compound, space group, theory, remark, result
Li3Pd2Pt, P-6m2, rev-vdW-DF2, -, mass per unit volume 8.62 g/cm3; N(E_F) 0.31 per eV per atom
GaRhTh, P-62m, DFT (r2SCAN), -, lowest principal value of ρ_e-ph at 300 K from the r2SCAN functional 36.98 μΩ·cm; resistivity ratio of the least conductive to the most conductive direction at the r2SCAN level 1.63; ρ_ph(77 K) from Ziman's formula with r2SCAN 9.75 μΩ·cm; temperature coefficient of the phonon-limited resistivity at 300 K in r2SCAN 0.35 % per K; Drude scattering time τ at 300 K 8.8 fs; intraband plasma energy at the r2SCAN level 3.34 eV
CuSe, F-43m, DFT-PBEsol, -, net magnetic moment μ 0.00 μB/atom
Ba2ZnF6, Fm-3m, hybrid DFT (HSE06), without LO-TO splitting, highest optical phonon frequency at Γ 473 cm^-1
Ge2Ti2W, P4/mbm, "a learned potential, quasi-harmonic to first order, on a structure that the potential relaxed and DFT didn't", -, thermal expansion coefficient along the c axis at 300 K from a machine-learned potential 13.1 10⁻⁶/K
H3Li2Pt2, Pmmm, DFT-PBEsol, -, mass per unit volume 10.71 g/cm3; N(E_F) 0.16 per eV per atom
BrGaI3Na, P2_12_12_1, r2SCAN+rVV10, -, atomic volume 36.5 Å3/atom
BaBiMgSn, I4/mmm, r2SCAN+rVV10, -, energy width of the hyperbolic regime 0.98 eV; chroma 8; CIE L* 63; redness (a*) 0.00; yellowness (b*) -8; plasma energy (minimum over polarisation directions) 0.30 eV